First-principles data

Ag3BiTe4 [I-42m], (312) surface
functional: r²SCAN+rVV10
surface energy σ: 0.31 J/m²

Ba₃Ca₂Si₂N₆ [C2/c]
functional: r2SCAN
rigidity modulus: 36 GPa
Young's modulus: 93 GPa

C₆H₄O₄N₂ [P2₁/c]
functional: HSE06
theoretical direct band gap: 3.51 eV

cesium lanthanum cadmium telluride CsLaCdTe₃ [Cmcm]
functional: r²SCAN+rVV10
bulk elastic modulus: 20 GPa

Ba₁₆YAg₈Sc₇O₃₂(110) [I4/mmm]
functional: r2SCAN
remark: may be polar
surface energy σ: 1.06 J/m²

calcium aluminum oxide Ca₃Al₂O₆ [I4/mmm]
functional: an optimally tuned hybrid (PBE-based)
theoretical difference between the minimum direct gap and the fundamental gap with the optimally tuned hybrid functional: 0.19 eV
short-range HFX fraction αSR (tuned): 31.3 %
quadratic spread of the Wannier function used to tune the functional: 1.06 Å²

ordered Hg₀.₂Cd₀.₈Te [I-4]
functional: r²SCAN+rVV10
ρ: 6.18 g/cm³
ΔE vs. competing phases: 3 meV atom⁻¹
atomization energy per atom: 2.30 eV atom⁻¹

barium nitride Ba₂N [R-3m], (0001) slab
functional: r²SCAN+rVV10
work function: 3.18 eV

ZnSO₄ [I-4]
functional: HSE06
magnetic moment: 0.00 μB/atom

Ca-Pd-Ga compound Ca₂Pd₂Ga [C2/c]
functional: r²SCAN+rVV10
formation enthalpy: -0.79 eV atom⁻¹

Zr₂CN(10-14) [R-3m]
functional: r²SCAN+rVV10
work function: 2.83 eV

bismuth iron oxide Bi₂FeO₆ [P321], (10-10) slab
functional: r2SCAN
surface energy σ: 0.71 J/m²